Calculated properties

rev-vdW-DF2 with spin-orbit coupling predicts that a 3-layer stack of BN in Ab Ca Ab stacking (site letters run upward, anions uppercase, doped between two symmetric gate electrodes, Fermi statistics at 300 K, nuclei fixed, step = V<sub>above</sub> − V<sub>below</sub> with each vacuum potential extrapolated to mid-height between the outermost atoms) (remark: the same calculation in r2SCAN+rVV10 missed its lab check) has a potential step at a p-type carrier density of 3×10¹³ cm⁻² of 0.0 mV, a potential step at a p-type carrier density of 1×10¹³ cm⁻² of 0.0 mV, a potential step at a p-type carrier density of 0.3×10¹³ cm⁻² of 0.0 mV and a Δφ at zero carrier concentration of 0.0 mV.
DFT-LDA gives parallel-stacked bilayer WS<sub>2</sub> in AbA BcB registry (site letters run upward, anions uppercase, doped between two symmetric gate electrodes, Fermi statistics at 300 K, nuclei fixed, step = V<sub>above</sub> − V<sub>below</sub> with each vacuum potential extrapolated to mid-height between the outermost atoms) (remark: the same calculation in r2SCAN+rVV10 missed its lab check) a potential step at a p-type carrier density of 3×10¹³ cm⁻² of -63.6 mV, a potential step at a p-type carrier density of 1×10¹³ cm⁻² of -74.3 mV, a potential step at a p-type carrier density of 0.3×10¹³ cm⁻² of -78.5 mV, a Δφ at zero carrier concentration of -80.4 mV, a potential step ΔV at 0.3×10¹³ cm⁻² electron doping of -74.6 mV and a potential step ΔV at 1×10¹³ cm⁻² electron doping of -62.8 mV.